{"formula": "Bi3SbTe6", "case": "Sb(Bi)^× defect (site 3 of 3) in a sheet, 20-atom supercell, referenced to the pure elements", "xc": "PET-OMat-S (machine-learned potential)", "E_form [eV]": 0.24}
{"formula": "AlNbTiC", "sg": "P-3m1, trigonal", "xc": "DFT (LDA)", "lattice constant a [Å]": 3.043, "lattice parameter c [Å]": 13.65}
{"formula": "Cd2SnO4", "case": "(010) film, about 10 Å thick, with Ge for the outermost Cd", "xc": "DFT-PBE", "IP [eV]": 6.14}
{"formula": "YScInN3", "sg": "Imm2", "xc": "DFT-PBEsol", "electron effective mass [m_e]": 0.38}
{"formula": "Pt", "sg": "Fm-3m", "xc": "DFT-PBE", "electronic DOS in a window of about ±0.4 eV centered on the Fermi energy [states/eV per atom]": 1.497, "unscreened plasma energy averaged over polarisation directions [eV]": 8.850, "ρ0λ averaged over transport directions [10⁻¹⁶ Ω m²]": 3.485, "experiment": "plasma energy = 5.15 eV (fcc, optical)"}
{"formula": "Pb4SnSe4Te", "sg": "R3m", "case": "(11-20) surface, 6.5 Å film", "xc": "DFT-PBEsol", "IP [eV]": 4.47}
{"formula": "Cd2Hg3ZnTe6", "sg": "P3m1", "case": "neutral Cd-on-Hg antisite (site 2 of 3), 36-atom cell", "xc": "DFT-r2SCAN", "mean outward NN displacement Δr around the defect [Å]": -0.005, "max. displacement of host atoms [Å]": 0.009}
{"formula": "NbMoS4", "sg": "Cm", "case": "sheet, 1 layer", "xc": "rVV10", "work function φ [eV]": 6.15}